First-principles data

Crystal  Space group  Functional  Remark  Energy of mixing from KNaPb2Br6 and KNaSn2Br6 in the R3 structure [meV/atom]
KNaSnPbBr$_6$  No. 146  LAK  doubtful: it includes the strain energy of another functional's geometry  7.339